First-principles data

DFT (LDA) predicts that the (110) surface of Ca2CdAs2 in Cmc21 (12.4 Å film) (remark: doubtful: it includes the strain energy of another functional's geometry) has an E_surf of 1.04 J m⁻². DFT (LDA) predicts that the V_Ga (q = 0) defect in In5Ga2P2As5 in No. 44 (supercell of 28 atoms) has a calculated HOMO-LUMO gap of 0.000 eV. DFT-r2SCAN predicts that the MgGa (001) surface in No. 63 (10.3 Å slab) has a calculated electronic band gap of 0.00 eV. DFT-r2SCAN predicts that Y5Pd4Ga in P4/mmm has an average DOS within approximately ±0.4 eV of the Fermi level of 0.549 states/eV per atom.